Calculated properties

Within DFT (PBEsol), NiPtSi2 (space group #11) (Pm order with 50% unlike pairs) (remark: doubtful: it includes the strain energy of another functional's geometry) is found to have an energy relative to the Pmc21 order of -4.119 meV/atom.